Calculated properties

KH [Fm-3m], interstitial H, in equilibrium with the phases into which the crystal would decompose
functional: r2SCAN with HSE06 band edges
remark: further charges may be stable
defect formation enthalpy with the Fermi energy at midgap: 1.15 eV

SrSc2S4 [Pnma], (0 0 1) slab, S termination above Sr, from the bulk band edges
functional: DFT-HSE06
electron affinity: 3.81 eV

ilmenite-type MgGeO3, Mg_{i} diffusion, ion charge: 2, path: the easiest
functional: r2SCAN on a learned potential's paths
E_m: 2.35 eV

zinc-blende InP, complex of an In vacancy defect and Se at the P position
functional: DFT-r2SCAN
remark: Se_P–v_In can rearrange into a lower defect
charge-state transition level (−/0) referenced to the VBM: 0.22 eV
charge-state transition level (2−/−) referenced to the VBM: 0.47 eV

Na2PdO2 [Immm], interstitial Na, in the growth that favours it most
functional: r2SCAN with HSE06 band edges
remark: further charges may be stable
formation energy E_f of the defect with charge +1 for a Fermi level at the top of the valence band: 0.66 eV
formation energy E_f of the defect with charge 0 for a Fermi level at the top of the valence band: 2.80 eV

AlGeTe3 [P-31m], (10-13) surface, ending in Te over Te, half a plane of Ge, Te, Al, Te and Te
functional: r2SCAN+rVV10
change in distance of the outermost Te atoms from the slab midplane on relaxation: -0.18 Å

K2NiF4-type Rb2MgF4 [I4/mmm], (1 1 6) slab, RbF termination above half a layer of F and Mg
functional: DFT-r2SCAN
γ_surf: 0.45 J m⁻²

Y2Mn2B2C [C2/m], (1 0 0) slab, half a layer of Y termination above C and, on the other side, half a layer of Y termination above B
functional: DFT-r2SCAN
average surface energy: 2.03 J m⁻²
mean surface stress (f_xx + f_yy)/2 (tension positive): 0.5 N/m

Sb2S1.125Se1.875 [Pnma], substitutionally disordered alloy
functional: r2SCAN+rVV10
volume per atom: 26.8 Å³/atom

Cs4Mg3H10 [Cmce], Fe at the Mg position, site at 0 0 0, multiplicity 4, Wyckoff letter a
functional: r2SCAN with HSE06 band edges
remark: further charges may be stable
zero-phonon line for hole capture in charge state 0: 2.24 eV
lattice relaxation energy for hole capture by the 0 charge state: 0.68 eV
average vibrational quantum for hole capture by a center of charge 0: 97 meV
classical hole capture barrier from the configuration coordinate diagram (initial charge 0): 0.89 eV
luminescence band maximum for radiative capture of a hole by the defect with charge 0: 1.56 eV
FWHM at room temperature of the luminescence from hole capture by a centre of charge 0: 0.62 eV

MgHgCd2Se4 [I-42m], (0 0 1) slab, half a layer of Cd termination above 2 Se, from the bulk band edges
functional: DFT-HSE06
ionisation energy: 6.01 eV

ZnAs2 [P43212], As vacancy defect, 8b (0.0 0.98 0.87), allowed μ_i giving the lowest defect E_form
functional: r2SCAN with HSE06 band edges
formation energy E_f of the defect with charge +1 for a Fermi level at the top of the valence band: 1.62 eV
formation energy E_f of the defect with charge 0 for a Fermi level at the top of the valence band: 2.10 eV
formation energy E_f of the defect with charge -1 for a Fermi level at the top of the valence band: 3.06 eV